Computed values

Al4TeSeS2 (space group P3m1), in the Ga4TeSeS2 lattice by rVV10 => ⟨dNN⟩ 2.477 Å, average distance from the Al site to its 4 nearest neighbors 2.507 Å
GaSbSe3, sheet, in the InSbSe3 lattice by r²SCAN => E_vac − EF 5.49 eV
SbGaS2Te (space group Imm2) by PBE0 => calculated energy gap 1.00 eV
Pt5AgCu3Al3 (space group P2/m), -2% equibiaxial strain in (100) by PBEsol => volume per atom 13.5 Å^3/atom
FeNbO4 (space group Cmmm) by PBEsol (remark: not the ground state) => unit-cell edge length a 6.528 Å, unit cell dimension b 6.699 Å, unit-cell parameter c 3.028 Å, volumetric mass density 5.335 g/cm³, ⟨dNN⟩ 1.982 Å, minimum first-shell coordination distance d_min of Nb 1.970 Å
HgZnS2 (space group P63mc), +0.8% uniaxial strain parallel to [11-20] by WC => lowest optical phonon frequency at Γ (imaginary shown as negative) 19.38 cm⁻¹
WMo3SSe7, sheet, in-plane strain: +1%, biaxial by PBE => electron effective mass 0.46 m₀
CdZnSe2 (space group P3m1), at 6 GPa by r²SCAN+SOC => harmonic mean of the directional hole effective masses 0.303 m₀